1. gas-phase dissociative ionization e⁻ + ZnEt(NHMe) → Zn(NHMe) + C2H5⁺ + 2 e⁻: B2GP-PLYP-D3(BJ)//ωB97X-D3(BJ) (remark: not checked against measurements) thermochemical onset at 0 K 11.00 eV
2. the gas-phase dissociative electron attachment e⁻ + SnH3(OiPr) → SnH2(OiPr) + H⁻: r²SCAN-D4//ωB97X-D3(BJ) (remark: not checked against measurements) thermochemical onset at 0 K 2.29 eV
3. gas-phase reaction e + GeF2Cl2 → GeFCl2 + F⁺ + 2e: CCSD(T)//ωB97X-D3(BJ) (remark: not checked against measurements) thermochemical onset at 0 K 22.63 eV
4. gas-phase dissociative ionization e⁻ + BF3(NCMe) → BF3⁺ + MeCN + 2 e⁻, NCMe: acetonitrile: PBE0-D3(BJ)//ωB97X-D3(BJ) (remark: not checked against measurements) thermochemical onset at 0 K 15.40 eV